Simulation summary

compound, symmetry, system, functional, remark, result
La2CoZnBi, P4/mmm, "Bi_Co× defect, 30 atoms per supercell, pure elements as reference", PBEsol, -, defect formation energy 3.02 eV
MnPd14Ga, P4/mmm, "H_i× defect, 32 atoms per supercell, pure elements as reference", HSE06, doubtful: it includes the strain energy of another functional's geometry, defect formation energy -0.19 eV
SrZnRhSn2(100), P4/nmm, 6.9 Å thin film, WC, -, work function 3.81 eV
SmTl9Te6, I4/m, -, mBEEF, -, density of states within about 0.4 eV of the Fermi level 0.496 states/eV per atom; spin polarisation near the Fermi level 45.28 %; largest spin moment on one atom 5.451 μB
GaAl5As6, P-4m2, -, PBEsol, -, onset of strong absorption (10 per μm) 2.528 eV; reflectance at 589 nm 34.93 %; refractive index at 589 nm 3.882; extinction coefficient at 589 nm 0.165; refractive index at 193 nm 1.141; extinction coefficient at 193 nm 2.426
Ti8V3CrIr4, Pm-3m, -, LAK, doubtful, energy of formation -0.71 eV per atom
CaAg4P2, Cmmm, -, LDA, -, energy of formation -0.36 eV per atom
Ba3MgFe2O9, P-3m1, "V_Ba× defect (site 2 of 2), supercell of 30 atoms", r2SCAN, "doubtful: the moment doesn't fit the electron count, so bands are partly filled on this k-mesh", net spin moment of the cell 0.800 μB; largest spin moment on one atom 2.236 μB
Pd2In3, -, "(100)-oriented film, ~11 Å thick", PBEsol, -, work function 4.52 eV
Ba3InSe4Br, Fmmm, "S substituting for Br, 1 in 4", r2SCAN, -, substitution energy 2.50 eV
RhNiP(10-10), P-62m, 20.4 Å thin film, optB88-vdW, -, work function 5.04 eV
AuSn4Sb3, Pmn2_1, "Ga_Sn defect (site 1 of 3), sublattice concentration 1/16", HSE06, doubtful: it includes the strain energy of another functional's geometry, substitution energy 0.00 eV